- melt-quenched amorphous InGaZnO4 (quench rate 270 K/ps), O atom (bonded to 3 In and 1 Ga at 1.84 to 2.36 Å), defect-free, quenched sample 4: LAK on r2SCAN geometries (remark: such values missed their lab check; a learned potential made the glass) ¹⁷O quadrupolar coupling constant C_Q 2.40 MHz